Relaxed structures from a DFT study of Ge on Ga's site next to Li on Ga's site in GaN (P63mc)

They can include metastable forms and reference structures, such as a clean host or a free molecule. Learned potentials proposed many of the starting structures, and made any amorphous part.

A periodic cell (Ga76GeLiN78, net moment 1 μB), relaxed in HSE06:
156
Lattice="11.1438 -2.7574 5.1846 -1.592 -8.2721 10.3692 6.3679 -5.5148 -10.3692" pbc="T T T"
N 7.972 -6.447 -8.415
Ga 6.368 -7.35 -7.781
N 6.369 -7.351 -5.826
N 9.56 -7.353 -5.825
N 12.751 -7.351 -5.825
N 4.776 -4.596 -5.844
Ga 6.365 -9.189 -5.185
Ga 4.773 -6.437 -5.194
Ga 7.966 -6.438 -5.194
Ga 11.149 -6.432 -5.185
N 6.361 -9.194 -3.227
N 9.548 -9.192 -3.233
N 12.732 -9.192 -3.23
N 15.909 -9.203 -3.23
N 4.777 -6.433 -3.24
N 7.958 -6.436 -3.238
N 11.141 -6.437 -3.231
N 3.185 -3.677 -3.236
N 6.364 -3.684 -3.227
Ga 4.777 -10.116 -2.593
Ga 7.958 -10.106 -2.592
Ga 11.141 -10.109 -2.593
Ga 14.322 -10.114 -2.593
Ga 6.366 -7.353 -2.593
Ga 9.55 -7.355 -2.593
Ga 12.736 -7.352 -2.593
Ga 15.925 -7.346 -2.618
Ga 4.768 -4.601 -2.59
Ga 7.961 -4.602 -2.59
N 6.318 -12.839 -0.633
N 4.777 -10.184 -0.611
N 7.962 -10.112 -0.646
N 11.143 -10.111 -0.64
N 14.325 -10.114 -0.639
N 3.197 -7.366 -0.644
N 6.361 -7.364 -0.646
N 9.548 -7.355 -0.639
N 12.735 -7.354 -0.639
N 4.774 -4.595 -0.639
N 7.955 -4.6 -0.638
N 11.135 -4.598 -0.637
N 3.178 -1.828 -0.641
Ge 4.777 -11.961 0.025
Ga 14.327 -11.95 0.001
Ga 7.967 -11.931 0.009
Ga 11.14 -11.947 0
Ga 9.552 -9.192 0.007
Ga 12.735 -9.193 0
Ga 4.778 -6.439 0.007
Ga 7.953 -6.442 0.007
Ga 11.14 -6.437 -0.001
Ga 14.327 -6.432 -0.008
Ga 3.183 -3.676 0.001
Ga 6.365 -3.678 -0.001
Ga 9.546 -3.68 -0.001
Ga 1.587 -0.931 0.011
Ga 3.167 -9.191 0.057
Ga 6.386 -9.19 0.056
N 4.777 -12.047 1.854
N 9.558 -14.705 1.952
N 11.148 -11.951 1.951
N 14.334 -11.954 1.959
N 7.966 -11.95 1.951
N 3.12 -9.16 1.952
N 6.434 -9.159 1.951
N 9.577 -9.194 1.956
N 12.746 -9.194 1.952
N 1.588 -6.416 1.956
N 4.778 -6.43 1.955
N 7.968 -6.415 1.956
N 11.147 -6.433 1.954
N 3.188 -3.676 1.953
N 6.368 -3.672 1.952
N 9.555 -3.667 1.958
Li 4.778 -10.105 2.367
Ga 6.364 -12.862 2.566
Ga 9.553 -12.865 2.591
Ga 12.737 -12.866 2.593
Ga 7.946 -10.092 2.581
Ga 11.153 -10.111 2.594
Ga 14.334 -10.113 2.593
Ga 3.187 -7.378 2.577
Ga 6.369 -7.379 2.577
Ga 9.548 -7.356 2.586
Ga 12.736 -7.357 2.589
Ga 1.592 -4.591 2.589
Ga 4.778 -4.603 2.589
Ga 7.959 -4.592 2.588
Ga 11.142 -4.598 2.589
Ga 3.193 -1.843 2.591
Ga 6.37 -1.838 2.589
N 6.367 -12.87 4.525
N 9.552 -12.868 4.544
N 12.736 -12.87 4.539
N 1.577 -10.111 4.547
N 7.976 -10.111 4.546
N 11.156 -10.113 4.548
N 9.555 -7.35 4.545
N 12.741 -7.355 4.543
N 3.18 -7.338 4.547
N 6.376 -7.335 4.546
N 1.59 -4.586 4.547
N 4.78 -4.592 4.546
N 7.969 -4.576 4.545
N 11.145 -4.593 4.545
N 14.381 -15.594 4.552
N 4.777 -10.105 4.793
Ga 12.73 -14.689 5.193
Ga 4.776 -12.006 5.189
Ga 7.96 -11.947 5.177
Ga 11.145 -11.949 5.191
Ga 3.129 -9.156 5.181
Ga 6.426 -9.155 5.182
Ga 9.567 -9.192 5.181
Ga 12.749 -9.198 5.191
Ga 1.589 -6.424 5.177
Ga 4.777 -6.431 5.18
Ga 7.967 -6.422 5.179
Ga 11.148 -6.44 5.183
Ga 3.187 -3.676 5.183
Ga 6.368 -3.674 5.186
Ga 9.56 -3.685 5.196
N 12.731 -14.707 7.136
N 7.949 -11.952 7.134
N 11.12 -11.952 7.141
N 3.176 -9.187 7.142
N 6.372 -9.188 7.142
N 9.552 -9.19 7.138
N 1.586 -6.432 7.139
N 4.773 -6.433 7.139
N 7.957 -6.435 7.135
N 11.142 -6.429 7.136
Ga 9.544 -12.869 7.774
Ga 12.751 -12.85 7.765
Ga 1.586 -10.113 7.774
Ga 4.775 -10.109 7.768
Ga 7.965 -10.115 7.773
Ga 11.152 -10.112 7.767
Ga 9.552 -7.351 7.77
Ga -0.005 -7.349 7.753
Ga 3.182 -7.346 7.775
Ga 6.367 -7.347 7.777
N 4.774 -10.11 9.724
N 7.958 -10.112 9.729
N 11.143 -10.109 9.729
N 3.171 -7.353 9.729
N 6.364 -7.353 9.732
N 9.55 -7.35 9.727
Ga 11.132 -11.949 10.362
Ga 3.184 -9.191 10.369
Ga 6.366 -9.192 10.364
Ga 9.551 -9.189 10.353
N 11.14 -11.945 12.325
N 6.373 -9.192 12.323
N 9.553 -9.188 12.312
Ga 7.966 -10.104 12.938

A periodic cell (Ga76GeLiN78, charge +1, net moment 2 μB), relaxed in HSE06:
156
Lattice="11.1438 -2.7574 5.1846 -1.592 -8.2721 10.3692 6.3679 -5.5148 -10.3692" pbc="T T T"
N 7.968 -6.434 -8.418
Ga 6.423 -7.394 -7.772
N 6.377 -7.358 -5.818
N 9.56 -7.35 -5.825
N 12.753 -7.34 -5.824
N 4.781 -4.587 -5.834
Ga 6.369 -9.201 -5.182
Ga 9.544 -9.186 -5.186
Ga 4.78 -6.434 -5.192
Ga 7.968 -6.43 -5.186
Ga 11.148 -6.423 -5.186
N 6.366 -9.193 -3.225
N 9.549 -9.191 -3.235
N 12.728 -9.185 -3.226
N 4.776 -6.432 -3.241
N 7.961 -6.432 -3.234
N 11.146 -6.432 -3.233
N 3.184 -3.675 -3.232
N 6.368 -3.678 -3.232
N 15.921 -9.197 -3.01
Ga 4.778 -10.117 -2.61
Ga 7.961 -10.11 -2.594
Ga 11.131 -10.113 -2.589
Ga 14.272 -10.148 -2.58
Ga 9.554 -7.351 -2.597
Ga 6.367 -7.349 -2.601
Ga 12.733 -7.343 -2.583
Ga 15.906 -7.298 -2.596
Ga 4.773 -4.595 -2.595
Ga 7.961 -4.595 -2.59
N 6.308 -12.831 -0.617
N 4.793 -10.155 -0.617
N 7.964 -10.109 -0.641
N 11.145 -10.111 -0.64
N 14.324 -10.114 -0.633
N 3.199 -7.366 -0.642
N 6.364 -7.359 -0.645
N 9.555 -7.355 -0.645
N 12.738 -7.351 -0.637
N 4.775 -4.594 -0.643
N 7.961 -4.595 -0.634
N 11.143 -4.594 -0.636
N 3.187 -1.823 -0.637
Ga 14.326 -11.959 0.006
Ge 4.757 -11.946 -0.021
Ga 7.963 -11.938 0.004
Ga 11.139 -11.949 -0.001
Ga 6.391 -9.183 0.004
Ga 9.558 -9.188 0
Ga 12.73 -9.187 0.006
Ga 4.778 -6.431 -0.002
Ga 7.963 -6.44 -0.015
Ga 11.143 -6.431 0.004
Ga 14.322 -6.427 0.003
Ga 3.179 -3.672 -0.008
Ga 6.363 -3.672 -0.014
Ga 1.556 -0.951 -0.006
N 4.781 -11.941 1.878
N 7.964 -6.444 1.939
N 6.363 -3.671 1.943
N 9.558 -14.704 1.954
N 14.332 -11.952 1.962
N 7.958 -11.948 1.951
N 11.143 -11.948 1.95
N 3.185 -9.194 1.951
N 6.374 -9.19 1.951
N 9.554 -9.194 1.951
N 12.739 -9.194 1.954
N 1.596 -6.444 1.953
N 4.779 -6.434 1.953
N 11.144 -6.438 1.95
N 3.184 -3.677 1.951
N 9.555 -3.669 1.973
Ga 7.961 -4.598 2.523
Ga 6.384 -12.878 2.584
Ga 9.556 -12.867 2.59
Ga 12.732 -12.866 2.593
Ga 4.782 -10.085 2.585
Ga 7.968 -10.109 2.595
Ga 11.147 -10.111 2.592
Ga 14.331 -10.109 2.589
Ga 3.187 -7.351 2.592
Ga 9.559 -7.356 2.589
Ga 12.735 -7.353 2.596
Ga 6.372 -7.348 2.586
Ga 1.6 -4.609 2.588
Ga 4.776 -4.594 2.582
Ga 11.147 -4.606 2.635
Ga 3.197 -1.84 2.588
Ga 6.374 -1.835 2.586
N 6.362 -12.864 4.53
N 9.55 -12.864 4.543
N 12.727 -12.848 4.546
N 1.591 -10.107 4.547
N 4.775 -10.118 4.53
N 7.962 -10.113 4.545
N 11.147 -10.11 4.544
N 3.188 -7.354 4.547
N 6.364 -7.362 4.542
N 9.559 -7.366 4.545
N 12.748 -7.374 4.547
N 7.777 -4.706 4.474
N 1.595 -4.6 4.547
N 4.776 -4.595 4.542
N 11.177 -4.639 4.547
N 14.375 -15.509 4.555
Li 9.633 -3.609 5.034
Ga 12.749 -14.684 5.183
Ga 4.782 -11.948 5.19
Ga 7.959 -11.949 5.182
Ga 11.137 -11.941 5.185
Ga 14.314 -11.947 5.186
Ga 3.183 -9.193 5.183
Ga 6.369 -9.205 5.183
Ga 9.56 -9.2 5.186
Ga 12.743 -9.199 5.182
Ga 7.975 -6.499 5.202
Ga 1.593 -6.438 5.185
Ga 4.777 -6.436 5.186
Ga 11.154 -6.426 5.175
Ga 6.325 -3.634 5.207
N 12.73 -14.693 7.137
N 7.957 -11.951 7.134
N 11.138 -11.947 7.139
N 3.185 -9.193 7.134
N 6.366 -9.197 7.134
N 9.551 -9.195 7.141
N 11.15 -6.451 7.14
N 1.589 -6.436 7.146
N 4.776 -6.434 7.139
N 7.959 -6.448 7.141
Ga 9.549 -12.865 7.779
Ga 12.726 -12.854 7.781
Ga 1.59 -10.108 7.779
Ga 4.773 -10.111 7.777
Ga 7.959 -10.115 7.776
Ga 11.144 -10.111 7.778
Ga -0.007 -7.353 7.758
Ga 3.183 -7.357 7.774
Ga 6.359 -7.367 7.78
Ga 9.56 -7.361 7.783
N 4.777 -10.105 9.728
N 7.96 -10.112 9.731
N 11.146 -10.111 9.732
N 3.17 -7.351 9.729
N 6.365 -7.355 9.733
N 9.552 -7.354 9.735
Ga 7.964 -11.946 10.375
Ga 11.14 -11.948 10.375
Ga 3.184 -9.19 10.369
Ga 6.37 -9.194 10.372
Ga 9.552 -9.196 10.361
N 11.141 -11.945 12.33
N 6.372 -9.191 12.327
N 9.555 -9.19 12.315
Ga 7.967 -10.097 12.977

A periodic cell (Ga76GeLiN78, net moment 1 μB), relaxed in HSE06:
156
Lattice="11.1438 -2.7574 5.1846 -1.592 -8.2721 10.3692 6.3679 -5.5148 -10.3692" pbc="T T T"
N 7.957 -6.437 -8.417
Ga 6.332 -7.347 -7.796
N 6.376 -7.36 -5.816
N 9.559 -7.351 -5.824
N 12.754 -7.344 -5.823
N 4.778 -4.583 -5.828
Ga 6.367 -9.19 -5.188
Ga 9.542 -9.188 -5.186
Ga 4.775 -6.436 -5.211
Ga 7.957 -6.437 -5.193
Ga 11.149 -6.428 -5.187
N 6.365 -9.195 -3.224
N 9.55 -9.193 -3.232
N 12.729 -9.189 -3.22
N 15.907 -9.199 -3.17
N 4.774 -6.433 -3.241
N 7.96 -6.433 -3.234
N 11.145 -6.433 -3.233
N 3.179 -3.674 -3.23
N 6.367 -3.677 -3.231
Ga 4.776 -10.12 -2.61
Ga 7.96 -10.11 -2.594
Ga 11.142 -10.112 -2.587
Ga 14.35 -10.101 -2.597
Ga 9.553 -7.352 -2.599
Ga 15.897 -7.398 -2.613
Ga 6.363 -7.349 -2.606
Ga 12.738 -7.349 -2.587
Ga 4.77 -4.597 -2.6
Ga 7.959 -4.596 -2.594
N 6.309 -12.83 -0.62
N 4.794 -10.154 -0.616
N 7.962 -10.11 -0.639
N 11.141 -10.112 -0.636
N 14.315 -10.119 -0.625
N 3.197 -7.368 -0.641
N 6.363 -7.359 -0.646
N 9.553 -7.355 -0.647
N 12.737 -7.353 -0.637
N 4.773 -4.595 -0.644
N 7.96 -4.596 -0.638
N 11.143 -4.595 -0.64
N 3.19 -1.822 -0.637
Ge 4.752 -11.95 -0.016
Ga 7.959 -11.94 0.005
Ga 11.139 -11.95 0.001
Ga 14.323 -11.95 0.003
Ga 6.388 -9.184 0.005
Ga 9.557 -9.189 0
Ga 12.736 -9.193 0.003
Ga 4.776 -6.431 -0.003
Ga 7.962 -6.439 -0.015
Ga 11.145 -6.434 0
Ga 14.329 -6.433 -0.001
Ga 3.175 -3.672 -0.008
Ga 6.362 -3.674 -0.014
Ga 1.55 -0.956 -0.004
N 4.774 -11.945 1.879
N 7.962 -6.443 1.938
N 11.141 -6.44 1.943
N 6.363 -3.673 1.941
N 9.553 -14.707 1.957
N 11.142 -11.951 1.954
N 14.329 -11.957 1.965
N 7.956 -11.948 1.952
N 3.184 -9.193 1.951
N 6.37 -9.191 1.954
N 9.55 -9.194 1.953
N 12.734 -9.193 1.957
N 1.596 -6.439 1.954
N 4.778 -6.434 1.953
N 3.183 -3.677 1.951
N 9.556 -3.669 1.96
Ga 7.968 -4.593 2.529
Ga 6.372 -12.883 2.579
Ga 9.553 -12.87 2.592
Ga 12.732 -12.872 2.597
Ga 4.774 -10.101 2.584
Ga 7.964 -10.11 2.596
Ga 11.145 -10.111 2.593
Ga 14.329 -10.109 2.585
Ga 3.185 -7.351 2.592
Ga 9.558 -7.353 2.591
Ga 12.73 -7.352 2.597
Ga 6.371 -7.348 2.59
Ga 1.588 -4.595 2.587
Ga 4.775 -4.592 2.586
Ga 11.148 -4.604 2.632
Ga 3.178 -1.839 2.587
Ga 6.372 -1.838 2.589
N 14.381 -15.503 4.538
N 6.36 -12.865 4.53
N 9.548 -12.866 4.544
N 12.725 -12.855 4.549
N 1.59 -10.107 4.546
N 4.775 -10.118 4.531
N 7.961 -10.113 4.546
N 11.145 -10.112 4.546
N 3.187 -7.354 4.547
N 6.364 -7.362 4.545
N 9.557 -7.364 4.544
N 12.745 -7.374 4.548
N 7.761 -4.713 4.466
N 1.592 -4.6 4.548
N 4.772 -4.594 4.545
N 11.192 -4.64 4.521
Ga 12.759 -14.699 5.19
Ga 4.77 -11.953 5.185
Ga 7.954 -11.951 5.179
Ga 14.313 -11.951 5.186
Ga 11.138 -11.945 5.187
Ga 3.182 -9.194 5.181
Ga 6.365 -9.204 5.183
Ga 9.559 -9.195 5.186
Ga 12.742 -9.197 5.182
Ga 7.975 -6.49 5.214
Ga 1.591 -6.436 5.184
Ga 4.777 -6.434 5.188
Ga 11.149 -6.41 5.179
Ga 6.331 -3.64 5.217
Li 9.705 -3.597 5.241
N 12.733 -14.7 7.141
N 7.957 -11.951 7.133
N 11.141 -11.949 7.14
N 3.184 -9.193 7.135
N 6.364 -9.194 7.135
N 9.551 -9.194 7.14
N 1.588 -6.436 7.145
N 4.774 -6.435 7.141
N 7.957 -6.443 7.148
N 11.145 -6.443 7.141
Ga 9.55 -12.867 7.776
Ga 12.732 -12.869 7.779
Ga 1.586 -10.108 7.779
Ga 4.774 -10.111 7.776
Ga 7.959 -10.112 7.773
Ga 11.145 -10.111 7.775
Ga -0.009 -7.354 7.757
Ga 3.183 -7.357 7.775
Ga 6.366 -7.356 7.782
Ga 9.558 -7.352 7.779
N 4.777 -10.107 9.729
N 7.959 -10.112 9.727
N 11.146 -10.11 9.729
N 3.168 -7.351 9.731
N 6.361 -7.357 9.736
N 9.549 -7.353 9.734
Ga 7.964 -11.947 10.371
Ga 11.142 -11.948 10.37
Ga 3.183 -9.192 10.372
Ga 6.369 -9.195 10.373
Ga 9.551 -9.192 10.358
N 11.144 -11.942 12.32
N 6.371 -9.195 12.325
N 9.555 -9.191 12.309
Ga 7.969 -10.104 12.981

A periodic cell (Ga76GeLiN78, charge -1), relaxed in HSE06:
156
Lattice="11.1438 -2.7574 5.1846 -1.592 -8.2721 10.3692 6.3679 -5.5148 -10.3692" pbc="T T T"
N 7.973 -6.444 -8.412
Ga 6.369 -7.346 -7.779
N 6.37 -7.353 -5.825
N 9.559 -7.352 -5.822
N 12.751 -7.352 -5.824
N 4.781 -4.594 -5.838
Ga 6.367 -9.19 -5.187
Ga 4.779 -6.423 -5.194
Ga 7.961 -6.425 -5.193
Ga 11.148 -6.431 -5.184
N 6.362 -9.194 -3.229
N 9.55 -9.193 -3.233
N 12.732 -9.191 -3.229
N 15.909 -9.2 -3.228
N 4.777 -6.435 -3.24
N 7.961 -6.439 -3.236
N 11.142 -6.438 -3.229
N 3.184 -3.677 -3.233
N 6.365 -3.693 -3.219
Ga 4.777 -10.117 -2.596
Ga 7.959 -10.109 -2.594
Ga 11.141 -10.113 -2.593
Ga 14.324 -10.113 -2.592
Ga 6.366 -7.352 -2.595
Ga 9.55 -7.355 -2.592
Ga 12.739 -7.35 -2.591
Ga 15.933 -7.335 -2.608
Ga 4.778 -4.598 -2.593
Ga 7.953 -4.599 -2.592
N 7.962 -10.113 -0.651
N 6.359 -7.362 -0.651
N 6.318 -12.837 -0.635
N 4.778 -10.184 -0.623
N 11.143 -10.11 -0.639
N 14.328 -10.112 -0.637
N 3.197 -7.364 -0.65
N 9.549 -7.355 -0.637
N 12.736 -7.354 -0.637
N 4.771 -4.596 -0.636
N 7.958 -4.602 -0.634
N 11.139 -4.598 -0.634
N 3.175 -1.828 -0.638
Ge 4.778 -11.954 0.032
Ga 7.966 -11.93 0.01
Ga 11.139 -11.947 -0.001
Ga 14.328 -11.949 -0.001
Ga 9.549 -9.193 0.01
Ga 12.736 -9.192 0
Ga 4.777 -6.44 0.008
Ga 7.95 -6.443 0.01
Ga 11.142 -6.437 0.001
Ga 14.337 -6.428 -0.01
Ga 3.184 -3.676 0.002
Ga 6.366 -3.676 -0.006
Ga 9.549 -3.681 -0.001
Ga 1.587 -0.926 0.015
Ga 3.172 -9.193 0.057
Ga 6.382 -9.192 0.057
N 4.777 -12.051 1.848
N 3.112 -9.154 1.933
N 6.442 -9.153 1.932
N 9.558 -14.705 1.952
N 11.147 -11.95 1.952
N 14.334 -11.954 1.956
N 7.965 -11.949 1.951
N 9.577 -9.196 1.958
N 12.745 -9.195 1.953
N 1.59 -6.415 1.958
N 4.779 -6.43 1.955
N 7.968 -6.415 1.959
N 11.146 -6.434 1.956
N 3.189 -3.675 1.956
N 6.369 -3.672 1.952
N 9.555 -3.668 1.96
Ga 6.357 -12.851 2.578
Ga 9.55 -12.863 2.592
Ga 12.736 -12.867 2.591
Li 4.778 -10.089 2.592
Ga 7.933 -10.089 2.589
Ga 11.151 -10.111 2.597
Ga 14.336 -10.112 2.592
Ga 3.191 -7.389 2.584
Ga 6.366 -7.39 2.585
Ga 9.546 -7.358 2.588
Ga 12.74 -7.355 2.59
Ga 1.593 -4.593 2.592
Ga 4.779 -4.606 2.59
Ga 7.959 -4.593 2.59
Ga 11.143 -4.598 2.591
Ga 3.192 -1.84 2.593
Ga 6.37 -1.839 2.588
N 14.381 -15.593 4.55
N 6.364 -12.868 4.532
N 9.553 -12.869 4.546
N 12.735 -12.871 4.533
N 9.555 -7.351 4.547
N 12.74 -7.355 4.545
N 3.183 -7.347 4.55
N 6.375 -7.344 4.55
N 1.591 -4.591 4.549
N 4.78 -4.592 4.547
N 7.97 -4.579 4.548
N 11.145 -4.593 4.547
N 1.585 -10.11 4.55
N 4.778 -10.113 4.624
N 7.97 -10.11 4.551
N 11.154 -10.112 4.551
Ga 12.731 -14.687 5.195
Ga 4.777 -11.91 5.17
Ga 7.952 -11.944 5.175
Ga 11.146 -11.95 5.193
Ga 3.217 -9.209 5.158
Ga 6.34 -9.208 5.16
Ga 9.552 -9.195 5.183
Ga 12.75 -9.2 5.194
Ga 1.6 -6.439 5.176
Ga 4.778 -6.442 5.177
Ga 7.957 -6.436 5.18
Ga 11.146 -6.441 5.185
Ga 3.187 -3.677 5.182
Ga 6.368 -3.677 5.187
Ga 9.559 -3.683 5.2
N 12.732 -14.707 7.136
N 7.95 -11.954 7.137
N 11.121 -11.955 7.142
N 3.171 -9.185 7.148
N 6.378 -9.186 7.149
N 9.555 -9.191 7.141
N 1.586 -6.433 7.139
N 4.773 -6.433 7.14
N 7.959 -6.433 7.138
N 11.143 -6.427 7.138
Ga 4.775 -10.111 7.745
Ga 9.544 -12.867 7.776
Ga 12.764 -12.846 7.772
Ga 1.595 -10.108 7.77
Ga 7.958 -10.111 7.768
Ga 11.154 -10.114 7.767
Ga 3.182 -7.357 7.77
Ga 6.368 -7.358 7.771
Ga 9.552 -7.352 7.769
Ga -0.004 -7.349 7.753
N 4.773 -10.11 9.722
N 7.96 -10.114 9.731
N 11.145 -10.111 9.729
N 3.171 -7.351 9.731
N 6.365 -7.351 9.733
N 9.551 -7.351 9.727
Ga 11.149 -11.952 10.362
Ga 3.186 -9.192 10.364
Ga 6.364 -9.194 10.357
Ga 9.554 -9.193 10.351
N 11.139 -11.945 12.328
N 6.373 -9.193 12.32
N 9.553 -9.189 12.309
Ga 7.967 -10.103 12.938
